Computed values

TaNi2Si2 [No. 139], under an applied pressure of 10 GPa
functional: DFT (r2SCAN)
remark: without LO-TO splitting
highest-frequency Γ mode without LO–TO splitting: 604 cm-1

half-Heusler TiPtGe, under an applied pressure of 6 GPa
functional: DFT-PBEsol
lowest ω_opt(Γ) (< 0 if imaginary): 212.1 cm-1
lattice thermal conductivity at 300 K, averaged over x, y and z: 34.29 W/mK
isotopically pure lattice thermal conductivity κ_pure at 300 K, averaged over x, y and z: 35.32 W/mK